Simulation summary

Compound & Symmetry & Theory & Result \\
\hline
Bi₂MgTiO₆ & #14 & r2SCAN & average Bader charge of Bi 1.96 e; average Bader charge of Mg 1.76 e; average Bader charge of Ti 2.32 e; average Bader charge of O -1.34 e \\
Tl₂PbNiO₆ & #5 & r2SCAN+U & average Bader charge of Tl 1.56 e; average Bader charge of Pb 2.09 e; average Bader charge of Ni 1.37 e; average Bader charge of O -1.10 e \\
tetragonal perovskite CsSrCl₃ & - & r2SCAN+rVV10 & average Bader charge of Cs 0.88 e; average Bader charge of Sr 1.62 e; average Bader charge of Cl -0.83 e \\
Rb₂AgU₂S₆ & #12 & r2SCAN+rVV10 & average Bader charge of Rb 0.83 e; average Bader charge of Ag 0.50 e; average Bader charge of U 2.16 e; average Bader charge of S -1.08 e \\
MgPt₃ & #65 & r2SCAN & average Bader charge of Mg 1.64 e; average Bader charge of Pt -0.55 e \\
Na3MnSb2Se6 & C2/m & r2SCAN & average Bader charge of Na 0.85 e; average Bader charge of Mn 1.20 e; average Bader charge of Sb 1.12 e; average Bader charge of Se -1.00 e \\
CsLiHg₂Cl₆ & #148 & r2SCAN+rVV10 & average Bader charge of Cs 0.90 e; average Bader charge of Li 0.91 e; average Bader charge of Hg 0.95 e; average Bader charge of Cl -0.62 e \\
CeAgF₅ & #15 & r2SCAN & average Bader charge of Ag 0.88 e; average Bader charge of Ce 2.62 e; average Bader charge of F -0.70 e \\
Sr₂LaMg & #99 & r2SCAN & average Bader charge of Sr 0.71 e; average Bader charge of La -0.15 e; average Bader charge of Mg -1.27 e \\
La₃Au₈Ge₃ & #12 & r2SCAN & average Bader charge of La 1.70 e; average Bader charge of Au -0.66 e; average Bader charge of Ge 0.06 e \\
CoNi₁₄Ga & #38 & r2SCAN & average Bader charge of Co 0.12 e; average Bader charge of Ni -0.04 e; average Bader charge of Ga 0.41 e \\
C15H18ClF2NO & C2 & r2SCAN+rVV10 & average Bader charge of C 0.18 e; average Bader charge of H 0.09 e; average Bader charge of O -1.11 e; average Bader charge of N -1.07 e; average Bader charge of Cl -0.77 e; average Bader charge of F -0.68 e \\